r2SCAN predicts that rhombohedral Al2H8KNa in #166 has an Al–H nearest-neighbor distance of 1.62 Å, a Na–H nearest-neighbor distance of 2.36 Å and a K–H nearest-neighbor distance of 2.70 Å.
r²SCAN+U gives monoclinic K3LiNiO4 in #15 a cell volume per atom of 15 A^3/atom.
r2SCAN predicts that Nb4GaB in P4/mcc has a shear modulus of 118 GPa, a modulus of elasticity of 294 GPa, a ν of 0.25, a D_calc of 8.13 g/cm3, a K of 197 GPa and a universal anisotropy index (5G_V/GR + KV/KR − 6) of 0.21.
r²SCAN+U gives CaNiO6Si2 clinopyroxene a size of the Ni NMR quadrupolar coupling CQ of 3.42 MHz, a highest NQR transition frequency for Ni of 1.71 MHz, a principal EFG component Vzz at the Si site of -4.49 ×10²¹ V/m² and a ηQ(Si) of 0.51.
r2SCAN predicts that cubic Ag4BiCa in #216 has a bulk modulus of 72 GPa.
r2SCAN gives tetragonal Pt9SnTi2 in #123 a Sn 5p electron count per atom (filled states) of 2.6 and a normalized first moment of the occupied Sn 5p projected density of states about EF of -5.49 eV.
r²SCAN+U gives monoclinic Bi2CuO6Rh in #14 a Cu–O nearest-neighbor distance of 1.96 Å, a Rh–O nearest-neighbor distance of 2.00 Å and a Bi–O nearest-neighbor distance of 2.26 Å.
r2SCAN predicts that cubic Cr4HfTi in #216 has an imaginary part of the interband dielectric function at 3 eV of 19 and an imaginary part of the interband dielectric function at 5 eV of 8.5.
r2SCAN gives orthorhombic AlCo5 in #65 a real part of the dielectric function at 633 nm of -7.7 and a dielectric loss factor ε″ at 633 nm wavelength of 21.
r2SCAN gives tetragonal Ge6Ir4Y in #121 an enthalpy of formation of -0.5 eV atom⁻¹.
r²SCAN+rVV10 gives In2Te5(II) in C2/c an average QTAIM atomic volume of In of 22.9 Å3 and an average QTAIM atomic volume of Te of 39.8 Å3.
r2SCAN predicts that B19 PtV has a Fermi-level density of states g(EF) in the presence of SOC of 0.47 per eV per atom and a cohesive energy per atom with spin-orbit coupling (SOC) of 5.56 eV atom⁻¹.